Computed values

| crystal | case | method | remark | result |
|---|---|---|---|---|
| one F atom replacing one O atom in a-Ga2O3 | site: O, original bonds: O–Ga 1.86 Å, O–Ga 1.86 Å, O–Ga 1.91 Å | HSE06 (relaxed in HSE06) | a learned potential made the glass; not checked against measurements; one site in one model; includes a lasting rearrangement of the glass | transition level below conduction band (+1/-1) 0.40 eV |
| a-InGaZnO (In:Ga:Zn = 1:3:2) with one O atom replaced by N | O site with d(O–Ga) = 1.82 Å and d(O–Zn) = 1.99, 2.00, 2.02 Å in the defect-free cell | HSE06 | a learned potential made the glass; not checked against measurements, and a related check on crystals missed; the RPA puts such levels lower in energy; one site in one model | transition level below conduction band (+1/-1) 1.25 eV |
| N on O's site in amorphous In-Zn oxide (In:Zn = 1:3) | at an O site originally bonded to Zn at 1.95 Å, Zn at 2.00 Å, Zn at 2.03 Å, In at 2.05 Å | HSE06 (relaxed in HSE06) | a learned potential made the glass; not checked against measurements, and a related check on crystals missed; one site in one model | transition level below conduction band (+1/0) 0.54 eV; transition level below conduction band (0/-1) 0.98 eV; transition level above valence band (+1/-1) 1.26 eV; transition level above valence band (+1/0) 1.48 eV; transition level above valence band (0/-1) 1.04 eV |
| a-InGaZnO (In:Ga:Zn = 1:4:1) with one O atom replaced by F | site: O, original bonds: O–Ga 1.90 Å, O–Ga 1.90 Å, O–Ga 1.92 Å | DD-PBE0 | a learned potential made the glass; not checked against measurements; one site in one model; may include the glass's own relaxation; includes a lasting rearrangement of the glass | transition level below conduction band (+1/-1) 0.29 eV |
| an interstitial O2 molecule in amorphous In-Zn oxide (In:Zn = 1:5) | at a site beside a void where it rests at charge 0 as a triplet O2 molecule, with O bonded to no metal, and O bonded to Zn at 2.34 Å | HSE06 (relaxed in HSE06) | a learned potential made the glass; not checked against measurements, and a related check on crystals missed; one site in one model; includes a lasting rearrangement of the glass | transition level below conduction band (0/-2) 0.36 eV; transition level below conduction band (0/-1) 1.13 eV; transition level below conduction band (-1/-2) -0.42 eV |
| hydrogen interstitial defect in amorphous In-Ga-Zn oxide of metal composition In:Ga:Zn = 4:1:1 | sample-averaged value | HISS | a learned potential made the glass; not checked against measurements | transition level below conduction band (+1/-1, between each charge's most stable site, counting only the hydride at -1) -0.75 eV |
| oxygen vacancy in amorphous In–Ga–Zn–O (In:Ga:Zn = 2:1:1) | averaged over 5 sites whose O site has 3 In and 1 Zn neighbours | HSE06 | a learned potential made the glass; not checked against measurements; the RPA puts such levels lower in energy; some of its traps are shallow in r2SCAN, and may ionise in a larger cell | transition level below conduction band (+2/0) -0.37 eV; transition level below conduction band (+2/0, after any downhill hop at each charge) -0.46 eV |
| hydrogen interstitial defect in amorphous In-Ga-Zn oxide of metal composition In:Ga:Zn = 3:1:1 | model 6 (168 atoms/cell) | r2SCAN | a learned potential made the glass; not checked against measurements; the RPA puts such levels lower in energy | transition level below conduction band (+1/-1, between each charge's most stable site, counting only the hydride at -1) -1.36 eV |
| O2 as a molecular interstitial in an amorphous oxide with cation composition In:Ga = 1:5 | void-adjacent site where it sits as triplet O2 in charge state 0, neither O bonded to a metal | r2SCAN | a learned potential made the glass; not checked against measurements, and a related check on crystals missed; one site in one model | transition level below conduction band (0/-2) 0.50 eV; transition level below conduction band (0/-1) 0.61 eV; transition level below conduction band (-1/-2) 0.40 eV |
| N on O's site in amorphous In-Ga-Zn oxide (In:Ga:Zn = 2:1:2) | at an O site originally bonded to Zn at 1.98 Å, In at 2.08 Å, In at 2.09 Å | HSE06 (relaxed in HSE06) | a learned potential made the glass; not checked against measurements, and a related check on crystals missed; one site in one model | transition level below conduction band (+1/0) 0.92 eV; transition level below conduction band (0/-1) 0.56 eV; transition level above valence band (+1/-1) 1.52 eV; transition level above valence band (+1/0) 1.35 eV; transition level above valence band (0/-1) 1.70 eV |
| oxygen interstitial defect in amorphous In-Ga-Zn oxide of metal composition In:Ga:Zn = 4:2:3 | at a site where it rests at charge 0 as a peroxide ion, with O bonded to Ga at 1.89 Å, Zn at 2.09 Å, and O bonded to Ga at 2.05 Å, Zn at 2.25 Å, In at 2.40 Å | DD-PBE0 | a learned potential made the glass; not checked against measurements, and a related check on crystals missed; one site in one model | transition level below conduction band (0/-2) 0.93 eV; transition level above valence band (0/-2) 2.14 eV |
| STHs (O-O peroxide defect, q = +2) in a-In-Zn-O (In/Zn = 1/1) | located within a few Å of an O atom contributing to the VBM, whose bonds were originally 1.91 and 1.95 Å to Zn and 2.09 Å to In | HISS | a learned potential made the glass; not checked against measurements, and a related check on crystals missed; one site in one model | transition level below conduction band (+2/0) 1.83 eV; transition level above valence band (+2/0) 1.06 eV |